First-principles data

formula; system; functional; remark; result
SiI3* → SiI2* + I* on O-precovered Co/Si-terminated CoSi(100) (7.7 O/nm²); 1.17 nm² of surface per periodic cell; rev-vdW-DF2; "the layer has a lower arrangement that the search missed; the saddle has no imaginary mode on a rigid slab; the surface itself rearranges; the layer rearranges into a lower form than its reference"; "transition-state I–Si bond length for the bond being broken 4.44 Å; net atomic Bader charges summed over the adsorbate in the transition state 0.07 e"
amorphous GeSe2; reaction Se-Se + HF → Se-F + H-Se of one molecule with one Se-Se bond, at the bond with the lowest transition state found; PBE0-D3(BJ) on r²SCAN+rVV10 geometries; "barely checked against measurements; a learned potential made the glass; probably about 0.2 eV too low, to judge by coupled cluster on molecules"; E_TS − E(lowest state of the molecule beside the bond) 1.60 eV